A defect pair of a substitutional Pd atom and a H interstitial defect in c-silicon (lowest formation energy configuration for each q) was studied in HSE06 (remark: the spin is unsure; it may have changed its form), where its transition level above the valence band top at +2% biaxial strain in the (001) plane in the most favourable orientation (0/-1) equals 0.653 eV.
a single tungsten adatom on Ta(110) whose surface layer is a quarter Ru was studied in RPBE (remark: the same calculation in r2SCAN+rVV10 missed its lab check on metal adatoms; the added element's arrangement is assumed), where its adsorption energy from the free atom (negative if bound) equals -6.043 eV.
Within HSE06 on r2SCAN geometries, an In atom (bonded to 6 O; 3.73 Å from the defect) at interstitial H (charge -1; as H on metal; nearest metals Zn at 1.7 Å, In at 1.9 Å, In at 3.1 Å, Zn at 3.2 Å and In at 3.2 Å) in amorphous mixed oxide of indium, gallium and zinc in the atomic proportions 4:1:1 (remark: such values missed their lab check, which had only other elements; a learned potential made the glass; usually not the lowest form at this charge) is found to have a quadrupole coupling C_Q of ¹¹⁵In of 122 MHz.
F on O's site next to N on O's site in HfO2 [Pca21] (charge -1, spin 1/2, on the O site with 3 Hf at a mean 2.10 Å and the O site with 4 Hf at a mean 2.18 Å, about C1 symmetry) was studied in r2SCAN on HSE06 geometries (remark: this charge is never the stable one; the electron may be partly the host's own), where its net spin on all the F atoms equals 0.01 electrons, its net spin on all the Hf atoms equals 0.65 electrons, its net spin on all the N atoms equals 0.00 electrons and its net spin on all the O atoms equals 0.35 electrons.
Within RPBE on r2SCAN geometries, amorphous TiB2 with one added Ga atom (geometry-optimized from the largest cavities, site average) (remark: not checked against measurements; a learned potential made the glass; the glass settled further at some sites; an estimate, as the glass settled further at some sites) is found to have a solution energy (against bulk Ga) of 0.72 eV.
Within TASK, an O vacancy with added N near the interface of amorphous HfO2 on amorphous InGa3Zn2O8 (1.4 Å into the amorphous InGa3Zn2O8 from interface 1) (remark: one site in one model; the glass itself may hold the carrier; the defect moves or rebonds away from this site; a nearby site is lower; a lower state of another sort isn't counted; includes a wider rearrangement of the stack; an unsure charge correction; the same calculation in HSE06 missed its lab check) is found to have a transition level above valence band of amorphous InGa3Zn2O8 (+3/+1) of 1.75 eV.
Within TASK, an O vacancy with added F near the interface of HfO2/SiO2 on Si(001) (depth 0.1 Å into a-SiO2 above interface 1, the upper Si(001) face) (remark: one site in one model; the same calculation in HSE06 missed its lab check) is found to have a transition level above valence band of Si (+1/-1) of 0.62 eV.
An F atom (bonded to Mo; one of 3 alike) of intact adsorbed MoF6 on clean (0001) surface of hexagonal La2O3 (adsorbate coverage of 0.83 per nm²) was studied in r2SCAN on r2SCAN+rVV10 geometries (remark: partly dissociated, with a bond stretched by over 18%; at best metastable, as a reacted form is lower; a bond of the surface opens), where its Bader charge of F (ground state) equals -0.55 e and its range of the initial-state F 1s shifts over the like atoms (highest less lowest) equals 0.13 eV.
Within TASK on r2SCAN geometries, SiGe:Mn (F-43m, [Mn] = 1.5×10²¹ cm⁻³, 6.25% of the Ge sublattice) (non-SOC calculation, ordered alloy host at its undoped r2SCAN lattice constants, periodic neutral impurity array) (remark: not checked against measurements; its carriers are neither clearly free nor bound; the valence band edge is ill-defined) is found to have a mean energy of the minority-spin Mn d level in the conduction band (above the valence band edge) of 2.04 eV, a bottom of the minority-spin Mn d level in the conduction band (above the valence band edge) of 0.93 eV, a top of the minority-spin Mn d level in the conduction band (above the valence band edge) of 3.76 eV, a filling of the minority-spin Mn d level in the conduction band of 0.0 % and a share on Mn of the minority-spin Mn d level in the conduction band of 51 %.
Within RPBE//r2SCAN+rVV10, initially bare MgO(100), after adsorbing 8.5 HCl per nm² (1.41 nm² cell) (remark: a rebuilt layer, which a real surface needn't reach) is found to have a shift of the vacuum level from the unmodified surface (against the potential deep in the slab) of 1.91 eV.
Within r2SCAN with semicore states, an O atom (bonded to 1 In and 2 Ga at 1.87 to 2.12 Å) in amorphous indium-gallium oxide (1:2 In:Ga) (melt-quench model no. 3, without defects) (remark: such values missed their lab check; a learned potential made the glass) is found to have a quadrupole coupling C_Q of ¹⁷O of 6.03 MHz.
a 1,3-cyclohexadiene overlayer on rhodium(100) (1.16 nm² cell, chd: 1,3-cyclohexadiene) was studied in RPBE//rev-vdW-DF2 (remark: not checked against measurements; lies above a mixture of thinner and denser layers in rev-vdW-DF2), where its mean adsorption energy per adsorbate (negative if bound) (2.6 per nm²) equals -0.27 eV.
interfacial Ge in the Rh(111)/Ti-TiN(111) coincidence interface (Ti-terminated TiN) (1 solute per 1.00 nm², 16:13 surface unit cell match, twist angle 13.9°, TiN strain -0.4% and -0.4%) was studied in RPBE (remark: not checked against measurements; an idealized interface, with no sites tried inside the TiN), where its segregation energy from a substitutional site in bulk Rh (negative if bound) (most stable site) equals -0.10 eV.
HF2⁻ attack in water that cleaves the Ge–O bond of Ge(OH)3-OSiH3 (a molecular model of SiGe oxide) (1 additional explicit water molecule(s), etchant 1 mol/L, associative pathway) was studied in DLPNO-CCSD(T)/CBS//B3LYP-D4 plus ωB97M-V/SMD solvation (remark: this method missed its lab check; with so few waters the barrier may be far off), where its Gibbs energy barrier at 25 °C (largest rise from the reactants or any minimum reached first) equals 34.1 kJ/mol and its log10 of the Eyring rate per bond in s⁻¹ (25 °C, 1 mol/L of etchant) equals 6.8.
Within LAK on r2SCAN geometries, an O atom (bonded to 2 In and 2 Zn at 1.92 to 2.27 Å) (the higher in coupling of 2 such) in amorphous indium-zinc oxide (1:1 In:Zn) (melt-quench model no. 7, without defects) (remark: such values missed their lab check; a learned potential made the glass) is found to have a quadrupole coupling C_Q of ¹⁷O of 1.94 MHz.
A defect pair of a substitutional Zn impurity at the Al site and the Al vacancy in wurtzite aluminum nitride [P63mc] (total magnetization (μB): 2 for q = -2, 1 for q = -3, metastable minimum for q = -3) was studied in r2SCAN (remark: the pair isn't bound at some charges; such energies were too low in their lab check), where its vertical emission energy if radiative (electron capture at charge -2) equals 1.80 eV, its vertical photoionization energy (electron release from charge -3) equals 2.97 eV, its vertical emission energy if radiative (hole capture at charge -3) equals 1.94 eV and its vertical photoionization energy (hole release from charge -2) equals 3.10 eV.